{"compound": "SmPtP", "space_group": "P-6m2", "method": "r2SCAN", "remark": "4f moments left out", "net spin moment [Bohr magnetons per atom]": 0.00}
{"compound": "W2MoC3", "space_group": "P-62m", "method": "r2SCAN", "net spin moment [Bohr magnetons per atom]": 0.00}
{"compound": "Pd5P", "space_group": "Cmcm", "method": "r2SCAN", "net spin moment [Bohr magnetons per atom]": 0.00}
{"compound": "LaPtIn", "space_group": "P-62m", "method": "r2SCAN+rVV10", "net spin moment [Bohr magnetons per atom]": 0.00}
{"compound": "NbAsS2", "space_group": "R-3m", "method": "r2SCAN+rVV10", "net spin moment [Bohr magnetons per atom]": 0.00}
{"compound": "BaCaSi", "space_group": "P4/nmm", "method": "PBE", "net spin moment [Bohr magnetons per atom]": 0.00}
{"compound": "Y8N7", "space_group": "Fm-3m", "method": "r2SCAN+rVV10", "net spin moment [Bohr magnetons per atom]": 0.00}
{"compound": "LiGdCu2As2", "space_group": "P-3m1", "method": "r2SCAN", "remark": "the magnetic order is undecided", "net spin moment [Bohr magnetons per atom]": 1.17}
{"compound": "massicot (lead(II) oxide)", "method": "HSE06+D3", "net spin moment [Bohr magnetons per atom]": 0.00}
{"compound": "thorium diarsenide", "space_group": "Pnma", "method": "r2SCAN+rVV10", "net spin moment [Bohr magnetons per atom]": 0.00}
{"compound": "LaBi2O4I", "space_group": "P4/mmm", "method": "HSE06+D3", "net spin moment [Bohr magnetons per atom]": 0.00}
{"compound": "SiB3CP3", "space_group": "P3m1", "method": "r2SCAN", "net spin moment [Bohr magnetons per atom]": 0.00}
{"compound": "CaSn2F6", "space_group": "P-1", "method": "r2SCAN+rVV10", "net spin moment [Bohr magnetons per atom]": 0.00}
{"compound": "BaCu2S2", "space_group": "C2/m", "method": "r2SCAN", "net spin moment [Bohr magnetons per atom]": 0.00}
{"compound": "BaHo2PdO5", "space_group": "P4/mbm", "method": "r2SCAN", "remark": "4f moments left out", "net spin moment [Bohr magnetons per atom]": 0.00}
{"compound": "gallium monochloride", "space_group": "C2/m", "method": "HSE06+D3", "net spin moment [Bohr magnetons per atom]": 0.00}